monoclinic Cs2SrGe2Se4 [C2/m, #12]
functional: SevenNet-0 (machine-learned potential)
volume: 35.0 Å³ per atom